Simulation summary

HSE06@PBE run on zirconium difluoride, sheet finished: calculated energy band gap = 2.3 eV